Simulation summary

| formula | symmetry | case | method | calculated E_gap [eV] | observed |
|---|---|---|---|---|---|
| HfTiO4 | Pmmn | at 2 GPa | DFT-PBEsol | 2.25 | HfTiO4 (orthorhombic, Pbcn): optical gap = 3.42 eV (film, as deposited, indirect allowed transition, XPS Hf:Ti 0.48:0.52, optical absorption) |
| Ta2Al3C4 | P63/mmc | +2% uniaxial deformation along [1-100] | DFT-PBEsol | 0.00 | - |
| NaCl-type cadmium(II) selenide | - | +3.6% uniaxial deformation along [111] | LDA (VWN) | 0.00 | unstrained CdSe (hexagonal, point group 6mm): band gap = 1.75 eV (single crystal, 298 K, direct) |
| Ga3AlAs2Sb2 | P3m1 | - | DFT-PBEsol | 0.00 | - |